{"formula": "LaAg₂SnGe", "sg": "I4mm", "case": "Si substituting for Ge, sublattice concentration 1/5", "xc": "PBEsol", "substitution energy E_sub [eV]": 0.0}
{"formula": "ZnAlNO(100) surface", "sg": "Pca2₁", "case": "11.0 Å slab", "xc": "PBEsol", "calculated VBM–CBM gap [eV]": 1.7}
{"formula": "WSi₃O₈", "sg": "Immm", "xc": "PET-OMAD-S (machine-learned potential)", "θD from the mean sound velocity [K]": 813.0}
{"formula": "Ti₄ZnAl₁₁", "sg": "P4mm", "case": "vanadium substituting for Ti (site 1 of 4), with 25% vanadium", "xc": "TASK", "DOS near EF (about ±0.4 eV) [states/eV per atom]": 0.314}
{"formula": "NiCo₂Ge₂", "sg": "P-6m2", "xc": "PBEsol", "remark": "not the ground state", "lowest zone-centre optic mode frequency (negative when imaginary) [cm-1]": 74.89}
{"formula": "Ir₂NiGa", "sg": "Fm-3m", "case": "Co substituting for Ir, sublattice concentration 1/16", "xc": "r2SCAN", "cell length a [angstrom]": 5.946, "avg. dopant–NN distance (8 neighbors) [angstrom]": 2.518, "volumetric strain based on volume per atom [%]": -0.573}
{"formula": "Ba2Au4In3Sb", "sg": "P-4m2", "xc": "rMS-RPBEl", "DOS near EF (about ±0.4 eV) [states/eV per atom]": 0.507}
{"formula": "SrAlSiH", "case": "film with its surfaces parallel to the (11-20) planes, thickness: approx. 8 Å", "xc": "HSE06", "calculated VBM–CBM gap [eV]": 0.9}
{"formula": "RbSnInCl6", "sg": "P312", "case": "(11-20) surface, 14.1 Å film", "xc": "MS1", "E_vac − E_VBM [eV]": 6.9}
{"formula": "CaPt2GaSn", "sg": "P4/nmm", "case": "(100) surface, 8.5 Å film", "xc": "r²SCAN+SOC", "DOS near EF (about ±0.2 eV) [states/eV per atom]": 0.507}
{"formula": "YScPd₄Sn₂(11-20) surface", "sg": "R-3m", "case": "11.6 Å slab", "xc": "r2SCAN", "surface energy γ [J/m²]": 1.2}
{"formula": "Ru₂PtCuAl₂", "sg": "P4/mmm", "xc": "r²SCAN+rVV10+SOC", "DOS near EF (about ±0.2 eV) [states/eV per atom]": 0.894}
{"formula": "Rb₂CdSnCl₆(10-10) surface", "sg": "R-3", "case": "6.6 Å slab", "xc": "r2SCAN", "average distance from each atom to its closest neighbor [angstrom]": 2.679, "film thickness (nucleus to nucleus) [angstrom]": 5.599, "shortest interatomic distance [angstrom]": 2.402}
{"formula": "Zr2MoAu", "sg": "P4/mmm", "case": "(110) surface, 7.2 Å film", "xc": "optB88-vdW", "work function [eV]": 4.4}
{"formula": "Pd₆InBi₂", "sg": "P-62m", "xc": "HSE06", "remark": "doubtful: it includes the strain energy of another functional's geometry", "E_form [eV atom⁻¹]": -0.5}
{"formula": "cesium tetrachloroferrate(III)", "sg": "Pnma", "xc": "HSE06", "calculated largest spacing between adjacent energy levels near the Fermi level [eV]": 3.550, "calculated highest occupied to lowest unoccupied eigenvalue gap [eV]": 3.550, "maximum local spin moment [μB]": 3.897}
{"formula": "ordered AlAs₀.₂₅P₀.₇₅", "sg": "Pm-3m", "xc": "GFN1-xTB (tight binding)", "polycrystalline transverse sound velocity [km s⁻¹]": 3.504, "θD from the mean sound velocity [K]": 453.6}
{"formula": "MgY3Ir3Zn2", "sg": "Amm2", "case": "(010) surface, 12.2 Å film", "xc": "r²SCAN+SOC", "DOS near EF (about ±0.2 eV) [states/eV per atom]": 0.395}
{"formula": "Sr₂MgIr₄Sb₃", "sg": "C222", "case": "Pd substituting for Ir (site 1 of 3), sublattice concentration 1/12", "xc": "optB88-vdW", "remark": "doubtful: it includes the strain energy of another functional's geometry", "substitution energy E_sub [eV]": -0.7}
{"formula": "L12 ScIr₃", "case": "neutral missing Ir atom, supercell of 32 atoms, under scandium-rich conditions", "xc": "r2SCAN", "formation enthalpy [eV]": 1.2}
{"formula": "Bi₂S₂Te", "sg": "R-3m", "xc": "r²SCAN+rVV10", "effective mass of electrons [m₀]": 0.18}
{"formula": "Ti₄In₂C(001) surface", "sg": "I4₁/amd", "case": "19.1 Å slab", "xc": "PBEsol", "DOS near EF (about ±0.2 eV) [states/eV per atom]": 0.958}
{"formula": "LiNbCoAl", "sg": "F-43m", "case": "Ta substituting for Nb, 1 in 16", "xc": "PBEsol", "calculated largest spacing between adjacent energy levels near the Fermi level [eV]": 0.480, "calculated highest occupied to lowest unoccupied eigenvalue gap [eV]": 0.480}
{"formula": "Ba2YS3", "sg": "C2/m", "case": "(010) surface, 6.3 Å film", "xc": "HSE06", "calculated VBM–CBM gap [eV]": 0.0}
{"formula": "LaGa₂Ge₂", "sg": "P-3m1", "xc": "r²SCAN+SOC", "DOS near EF (about ±0.2 eV) [states/eV per atom]": 0.353}
{"formula": "Fe₂CoB₂", "sg": "P4/mbm", "xc": "PET-OMat-S (machine-learned potential)", "remark": "without LO-TO splitting", "highest-frequency Γ mode without LO–TO splitting [cm-1]": 706}
{"formula": "gamma-tungsten trioxide", "case": "Ni substituting for W (site 2 of 2), sublattice concentration 1/8", "xc": "HSE06", "remark": "doubtful: the cell isn't fully relaxed", "substitution energy E_sub [eV]": 10.7}
{"formula": "Mg₃Y₃Au₂Cu(10-10) surface", "sg": "P-62m", "case": "6.5 Å slab", "xc": "r2SCAN", "surface energy γ [J/m²]": 1.3}
{"formula": "scheelite-type barium molybdate", "case": "Pd substituting for Mo, sublattice concentration 1/4", "xc": "HSE06", "substitution energy E_sub [eV]": 11.9}
{"formula": "TaIrO₄", "sg": "C2/m", "xc": "DD-PBE0", "calculated largest spacing between adjacent energy levels near the Fermi level [eV]": 2.532, "calculated highest occupied to lowest unoccupied eigenvalue gap [eV]": 2.532}
{"formula": "tantalum pentoxide", "sg": "Cmmm", "case": "Mg substituting for Ta, sublattice concentration 1/8", "xc": "r2SCAN", "cell length a [angstrom]": 3.849, "lattice constant b [angstrom]": 12.99, "c-axis length [angstrom]": 3.901, "avg. dopant–NN distance (6 neighbors) [angstrom]": 2.053, "volumetric strain based on volume per atom [%]": 1.042}
{"formula": "Na₂PtSe₂(100) surface", "sg": "Cmc2₁", "case": "3.7 Å slab", "xc": "r²SCAN-L", "conduction band minimum below the vacuum level [eV]": 3.0}